Crystal  Space group  Case  Functional  Remark  Transverse orbital magnetoresistance Δρ/ρ (averaged over three axes, with field times mean free path at 100 T nm) [%]  Transverse orbital magnetoresistance Δρ/ρ (averaged over three axes, with field times mean free path at 1000 T nm) [%]  Longitudinal orbital magnetoresistance Δρ/ρ (averaged over three axes, with field times mean free path at 100 T nm) [%]  Longitudinal orbital magnetoresistance Δρ/ρ (averaged over three axes, with field times mean free path at 1000 T nm) [%]
C15 Pt2Y  -  r2SCAN structure  PBEsol + Boltzmann transport with a constant mean free path  not checked against measurements  1.3  50  0.38  8.4
Ge5Ir3La2  Ibam  r2SCAN structure, axes c < a < b  HSE06 + Boltzmann transport with a constant mean free path  not checked against measurements  5.3  99  2.3  26
LaMg3  Fm-3m  r2SCAN structure  HSE06 + Boltzmann transport with a constant mean free path  not checked against measurements  0.44  21  0.49  24
YAu2Si2  I4/mmm  r2SCAN structure  HSE06 + Boltzmann transport with a constant mean free path  not checked against measurements  0.79  23  0.62  18
BaMg2Sn2  P4/nmm  r2SCAN structure  HSE06 + Boltzmann transport with a constant mean free path  not checked against measurements  4.4  110  1.1  8.3
K  Cmcm  r2SCAN structure, axes a < b < c  HSE06 + Boltzmann transport with a constant mean free path  not checked against measurements; in the main functional it relaxed into a higher symmetry  0.60  8.3  0.005  0.010
L21 CuNi2Sb  -  r2SCAN structure  r2SCAN+SOC + Boltzmann transport with a constant mean free path  not checked against measurements; the lattice has imaginary phonons at 295 K in one or more functionals  0.39  13  0.18  6.9
filled skutterudite Ru4Sb12Sr  -  r2SCAN structure  r2SCAN + Boltzmann transport with a constant mean free path  not checked against measurements  3.8  79  1.5  19